Calculated properties

Q: What does DD-RSH-CAM give for silicon incorporated on the sulfur sublattice in Ge4 S1 Se3 (space group P-1) (ordered phase of the alloy) (remark: may be too deep; a charge may not be stable)?
A: The luminescence band width at 300 K for capture of an electron by the defect with charge -1 is 0.22 eV.

Q: What does DD-RSH-CAM give for bismuth incorporated on the sulfur sublattice in zincblende ZnS (space group F-43m) (remark: this method missed its lab check on levels)?
A: The PL band width W(300 K) for hole capture by the -1 state is 0.37 eV.

Task: estimate the DD-RSH-CAM result for vanadium incorporated on the aluminum sublattice in Al1 In1 P2 (space group P-4m2) (remark: this method missed its lab check on levels).
Answer: PL band width W(300 K) for hole capture by the -1 state 0.30 eV